Calculated properties

Crystal	Space group	System	Functional	Result	lab value
tetragonal KMnAs	P4/nmm, tetragonal	-	DFT (PBEsol)	unit-cell parameter a 4.176 Å; cell parameter along the c axis 8.009 Å	a = 4.391, c = 7.791 Å (neutron powder diffraction)
trigonal NbWCN	P3m1, trigonal	(11-20) face, 5.8 Å thin film	DFT (r2SCAN)	mean NN distance 2.084 Å; film thickness measured between the outermost atomic centers 4.337 Å; minimum interatomic distance 2.007 Å	-